Q: What does SG4 give for bromellite (BeO) (+2% strain along the [1-100] axis, no transverse cell relaxation)?
A: The strain energy E_s is 3.422 meV atom⁻¹ and the uniaxial stress (tension positive) is 8.370 GPa.

Task: estimate the r2SCAN meta-GGA result for trigonal Cd5Hg3S8 in P3m1 (-3% biaxial strain in (0001), no Poisson relaxation) (remark: without LO-TO splitting).
Answer: maximum zone-center phonon frequency (no LO-TO splitting) 321 cm⁻¹

Task: estimate the PET-OMAD-S+D3(BJ) (machine-learned potential) result for orthorhombic Ca2CdSbBi in Cmc2_1.
Answer: B_0 41 GPa

Q: What does DFT-LDA give for tetragonal VNi2Ag in P4/mmm?
A: The density of states within about 0.2 eV of the Fermi energy is 0.996 states/eV per atom.